DFT results

NiCo2Mn3 in P4/mmm, No. 123, under biaxial strain of +1.6% in the (001) plane, other dimensions fixed
functional: DFT-PBE
density of states within about 0.2 eV of the Fermi level: 0.774 states/eV per atom
spin polarisation near the Fermi level: 63.43 %
largest spin moment on one atom: 3.315 μB
energy relative to the unstrained cell: 7.163 meV/atom
mean in-plane stress, positive in tension: 5.968 GPa

Al6Ni2Co in P-3m1, No. 164
functional: DFT (LDA)
density of states within about 0.2 eV of the Fermi level: 0.556 states/eV per atom

GaCu2N2I in I-4m2, No. 119
functional: WC
density of states within about 0.2 eV of the Fermi level: 0.380 states/eV per atom

Al2Ga2N3As in P3m1, No. 156
functional: DFT-PBE
density of states within about 0.2 eV of the Fermi level: 0.143 states/eV per atom

ordered Hf0.5Zr0.5MoC2 in C2/m, No. 12, under biaxial strain of -2.4% in the (001) plane, other dimensions fixed
functional: DFT-PBEsol
density of states within about 0.2 eV of the Fermi level: 0.313 states/eV per atom
energy relative to the unstrained cell: 32.31 meV/atom
mean in-plane stress, positive in tension: -20.31 GPa

VNb3C4 in Pm-3m, No. 221
functional: WC
density of states within about 0.2 eV of the Fermi level: 0.446 states/eV per atom

NbTa2PC2 in Pm, No. 6
functional: DFT (r2SCAN)
density of states within about 0.2 eV of the Fermi level: 0.521 states/eV per atom

NiPdGe2 in Pmn2_1, No. 31, under biaxial strain of +2.25% in the (001) plane, other dimensions fixed
functional: rev-vdW-DF2
density of states within about 0.2 eV of the Fermi level: 0.331 states/eV per atom